Calculations on a surface Rh atom (bonded to 9 Rh, and to F of the adsorbate; level with the adsorbate-free surface's top heavy atom; one of 8 alike) beside reacted ClF3 (split into Cl (on Rh) and 3 × F (on Rh)) on bare Rh(111) slab (coverage 1.01 × 10¹⁴ cm⁻²) with r2SCAN ΔSCF on r2SCAN+rVV10 geometries (remark: its lab check passed, but had no case like this; other products may be lower) yield a core-level Rh 3d5/2 binding energy (from the Fermi level, calibrated to one measured line) of 306.91 eV, a core-level Rh 3d5/2 binding-energy shift (relative to the substrate's own line) of -0.31 eV, an initial-state part of the Rh 3d5/2 shift (relative to the substrate's own line) of -0.32 eV and a final-state (screening) part of the Rh 3d5/2 shift (relative to the substrate's own line) of 0.01 eV.